Computed values

orthorhombic dicalcium stannide was studied in r2SCAN shifted to the HSE06 gap, where its theoretical onset–gap separation (E$_{onset}$ − E$_{gap}$) equals 0.72 eV, its photon energy at which the direct absorption coefficient reaches 10 μm⁻¹ equals 1.50 eV, its 589 nm absorption coefficient due to k-conserving transitions equals 69 per μm and its photovoltaic efficiency limit of a 0.5 μm film from direct optical transitions equals 5.7 %.

Within r2SCAN, Ca$_4$Pd$_5$As$_5$ (space group Cmcm) is found to have an electron occupation of the 4d subshell per palladium atom of 9.4, a DOS-weighted average of E − E$_F$ over occupied Pd 4d states of -3.18 eV, an electron occupation of the 4s subshell per arsenic atom of 1.7, a DOS-weighted average of E − E$_F$ over occupied As 4s states of -11.39 eV, an electron occupation of the 4p subshell per arsenic atom of 4.1 and a DOS-weighted average of E − E$_F$ over occupied As 4p states of -3.32 eV.

Within r2SCAN, Ni$_3$ZrS$_3$ (space group R$\bar{3}$) is found to have a normalized volume derivative of the magnetic moment, (V/M)(dM/dV) of 1.19 and a hydrostatic bulk modulus of 127 GPa.

K2Pu2HfSe6 (space group C2/m) was studied in HSE06, where its theoretical lowest direct bandgap equals 2.24 eV.